Sr2Rh3CuGa4 (P-4m2), neutral Ga-on-Rh antisite (5-fold site), 30-atom cell by r²SCAN -> D(E) averaged from about 0.4 eV below to about 0.4 eV above EF 0.491 states/eV per atom
orthorhombic Ba2AgGa3 (Fmmm) by r²SCAN -> a-axis length 9.083 angstrom, length of lattice vector b 9.806 angstrom, c 15.76 angstrom
monoclinic CsK3Li2Sb2 (Pm) by r²SCANh (remark: doubtful: it includes the strain energy of another functional's geometry) -> enthalpy of mixing ΔH_mix from the Cmcm end members K2LiSb and Cs2LiSb 11.26 meV per atom
CoVO4 (C2/m) by HSE -> theoretical minimum direct energy gap 3.463 eV
LaTiSb2 (P4/nmm), (101) surface, 11.9 Å film by OFR2 -> D(E) averaged from about 0.2 eV below to about 0.2 eV above EF 1.011 states/eV per atom
Cu2ZnSiSe2Te2 (C2), Sb substituting for Si, 1 in 4 by HSE -> theoretical widest DOS gap near the Fermi level EF 0.452 eV, theoretical gap between the highest occupied and lowest unoccupied levels 0.000 eV
hexagonal V2W(10-10) surface (P6_3/mmc), slab thickness = 8.5 Å by HSE (remark: doubtful: it includes the strain energy of another functional's geometry) -> E_surf 3.32 J m⁻²
ZrCl2I2 (P2/c), S substituting for Cl, 1 in 12 by rVV10 -> substitution energy E_sub 1.99 eV
tetragonal Y5SnTe4 (I4/m), H(i)^{0}, supercell size: 30 atoms, reference: pure elements by DFT-LDA (remark: doubtful: it includes the strain energy of another functional's geometry) -> formation energy -0.04 eV
KRbMnF5 (Pmmm) by r²SCAN -> isotropic shear modulus μ (Hill approximation) 12.00 GPa, isotropic Young's modulus in the Voigt–Reuss–Hill (VRH) scheme 31.26 GPa, maximum local spin moment 3.727 Bohr magnetons, Hill-averaged Poisson ratio 0.302, aggregate compressional wave velocity VP 3.642 km s⁻¹, shear sound speed (polycrystalline) 1.939 km s⁻¹
tetragonal Sc3RhNi2(110) surface (P4/mmm), slab thickness = 4.4 Å by r²SCAN (remark: doubtful) -> D(E) averaged from about 0.2 eV below to about 0.2 eV above EF 0.680 states/eV per atom
ferroelectric LiNbO3, In(Nb), substitution level 1/8 by AM05 -> net spin magnetic moment per cell 1.999 Bohr magnetons, maximum local spin moment 0.419 Bohr magnetons
orthorhombic CaMg5Ga2 (Immm), Ge(Ga), substitution level 1/6 by PET-MAD-S 1.6 (machine-learned potential) -> substitution energy E_sub -0.30 eV
rhombohedral InGa3ScAlN6 (R3) by LAK (remark: doubtful: it includes the strain energy of another functional's geometry) -> formation energy -0.90 eV atom⁻¹
moganite (SiO2), Yb(Si) (site 2 of 2), substitution level 1/12 by r²SCAN+D4 (remark: doubtful: it includes the strain energy of another functional's geometry) -> substitution energy E_sub 3.43 eV
monoclinic Sc2CuGe2(010) surface (C2/m), slab thickness = 4.0 Å by GGA-PBEsol -> theoretical VBM–CBM gap 0.00 eV
CrZrTaC3 (Imm2), B substituting for C (site 1 of 3), 1 in 15 by r²SCAN -> D(E) averaged from about 0.4 eV below to about 0.4 eV above EF 0.278 states/eV per atom, near-EF spin polarization 40.17 %, net spin magnetic moment per cell 11.98 Bohr magnetons, maximum local spin moment 2.389 Bohr magnetons
Ca5Zn3 (Fmmm), Ga substituting for Zn (site 2 of 3), 1 in 12 by r²SCAN+SOC -> D(E) averaged from about 0.4 eV below to about 0.4 eV above EF 0.811 states/eV per atom
CsK2Cr3Te6 (C2/m) by vdW-DF-cx (remark: doubtful: it includes the strain energy of another functional's geometry) -> enthalpy of mixing ΔH_mix from the R-3m end members CsCrTe2 and KCrTe2 8.505 meV per atom
rhombohedral In3Ga4P4As3 (R3m), V(P)^{0} (next to 3 Ga and 1 In), 42-atom supercell by r²SCAN -> average displacement of first-nearest-neighbor atoms away from the defect site -0.167 angstrom, greatest distance moved by any host atom 0.753 angstrom
FeCo2Pt (P4mm), neutral C interstitial, 32-atom cell, from the pure elements by SevenNet-l3i5 (machine-learned potential) -> formation energy 2.20 eV
LaY2Sc2, thin (101)-oriented layer, about 12 Å thick, orientation given in the ordered crystal's axes, with hafnium in place of the outermost scandium by r²SCAN -> electron work function 3.00 eV
monoclinic Ag2Ga2SSe3 (C2), Al(Ga), substitution level 1/8 by HSE -> theoretical widest DOS gap near the Fermi level EF 1.768 eV, theoretical gap between the highest occupied and lowest unoccupied levels 1.768 eV
Zr3ZnN (Cmcm), (110) surface, 12.7 Å film by HSEsol -> D(E) averaged from about 0.2 eV below to about 0.2 eV above EF 0.642 states/eV per atom